Computed values

r2SCAN meta-GGA run on In3Pd2 (space group No. 164), -0.8% biaxial strain in the (0001) plane (remark: doubtful: the k-mesh, or the interpolation on it, may be too coarse) finished: a-axis lattice constant = 4.512 Å, c = 5.612 Å, distance from indium to the closest atom in its first coordination shell = 2.740 Å, strain component in the direction normal to (0001) = 0.675 %; vs experiment: unstrained In3Pd2 (D5_13 type, P-3m1): a = 4.53, c = 5.5 Å
SOGGA run on CsCl-type InPd finished: atomic volume = 16.9 A^3/atom